1. HfO2 in Pca21, Ti on Hf's site next to Zr on Hf's site, charge -2, spin 1, about C1 symmetry, nucleus: Hf with 7 O at 2.06 to 2.23 Å, 3.38 Å from the atom with the most spin: r2SCAN on HSE06 geometries (remark: hardly checked against measurements for such a metal; the electron may be partly the host's own; the isotropic part lacks core polarization) ¹⁷⁷Hf isotropic hyperfine parameter a_iso 2.73 MHz, ¹⁷⁷Hf anisotropic hyperfine parameter b (A∥ = a + 2b) -0.17 MHz